Computed values

1. Sr2GeS4 (P2_1/m): DFT (r2SCAN) ρ 3.52 g/cm³, cohesive energy 4.39 eV/atom [observed: density 3.51 g/cm³ (monoclinic)]
2. RbPbSb (Pnma): r2SCAN+rVV10 E_f -0.42 eV/atom
3. copper(I) iodide (Cm): hybrid DFT (HSE06) computed direct gap E_g^dir 0.53 eV [observed: CuI (F-43m): band gap 3.0 eV]
4. ZrNiSb (Pnma): DFT (PBE) total magnetic moment per atom 0.00 μB/atom
5. CsTaS3 (Pna2_1): r2SCAN+rVV10 modulus of rigidity (G) 12 GPa, Young's modulus E 30 GPa
6. LiPbOBr (P4/nmm): DFT (r2SCAN) E_f -1.44 eV/atom
7. TaVNi (Cmcm): DFT (r2SCAN) computed band gap E_g 0.00 eV
8. BaCoMnOS2 (P2_1/m): DFT (r2SCAN) ρ 4.36 g/cm³, cohesive energy 4.76 eV/atom